compound	space group	case	theory	remark	result
TiMoGe4	C2/m	neutral Mo vacancy, 36-atom cell	DFT (LDA)	-	mean density of states in a window of roughly ±0.4 eV centred on EF 0.499 states/eV per atom
ScCo4Sn2Ge4	#121	-	DFT (r2SCAN)	-	mean density of states in a window of roughly ±0.4 eV centred on EF 0.486 states/eV per atom
SrMg5Zn2	Immm	-	hybrid DFT (HSE06)	-	mean density of states in a window of roughly ±0.4 eV centred on EF 0.405 states/eV per atom
Y5Hf3N8	R-3m	neutral N vacancy (next to 3 Hf and 3 Y), 32-atom cell	DFT (PBEsol)	-	mean density of states in a window of roughly ±0.4 eV centred on EF 0.226 states/eV per atom
TiV3C2Ge2	P3m1	neutral Ge-on-V antisite (site 2 of 3), 32-atom cell	DFT (r2SCAN)	-	mean density of states in a window of roughly ±0.4 eV centred on EF 0.588 states/eV per atom
4Hb-TaSe2	-	substitutional vanadium on the Ta site (site 2 of 2), 6.25% V doping	r2SCAN+D3(BJ)-ATM	-	mean density of states in a window of roughly ±0.4 eV centred on EF 0.419 states/eV per atom; DOS spin polarization near EF -5.42 %; largest local magnetic moment (spin contribution) 1.749 μ_B
Ni3Sn2Sb2	P1	neutral Sb-on-Sn antisite (6-fold site), 35-atom cell	hybrid DFT (HSE06)	-	mean density of states in a window of roughly ±0.4 eV centred on EF 0.327 states/eV per atom
YMnC2	#194	-	DFT (PBEsol)	-	mean density of states in a window of roughly ±0.4 eV centred on EF 0.531 states/eV per atom; DOS spin polarization near EF 12.41 %; largest local magnetic moment (spin contribution) 1.645 μ_B
C15 TiCo2	-	substitutional Na on the Ti site (NaTi), 1/8 substitution	HISS	-	mean density of states in a window of roughly ±0.4 eV centred on EF 0.733 states/eV per atom
Ba2IrCu	#160	-	DFT (r2SCAN)	-	mean density of states in a window of roughly ±0.4 eV centred on EF 0.617 states/eV per atom
ordered Sc1.5Al0.5N	#194	substitutional O on the N site (ON), 1/16 substitution	hybrid DFT (HSE06)	-	mean density of states in a window of roughly ±0.4 eV centred on EF 0.260 states/eV per atom
Sc2Zr6SO	#225	-	SCAN	-	mean density of states in a window of roughly ±0.4 eV centred on EF 0.708 states/eV per atom
rock salt InTe	-	substitutional Ag on the In site (AgIn), 1/16 substitution	DFT (PBEsol)	-	mean density of states in a window of roughly ±0.4 eV centred on EF 0.385 states/eV per atom
SrCu2O3	#65	substitutional F on the O site (FO) (3-fold site), 8.33% F doping	r2SCAN+SOC	-	mean density of states in a window of roughly ±0.4 eV centred on EF 0.301 states/eV per atom
Sr5Bi3	P63/mcm	Ba substituting for Sr (3-fold site), 1 in 20	DFT (PBEsol)	-	mean density of states in a window of roughly ±0.4 eV centred on EF 0.330 states/eV per atom
Mo2Sb3	#12	substitutional Bi on the Sb site (BiSb) (site 3 of 3), 1/18 substitution	SOGGA	doubtful: the average over energy may be far from the value at the Fermi level itself, and can even change the other way	mean density of states in a window of roughly ±0.4 eV centred on EF 0.500 states/eV per atom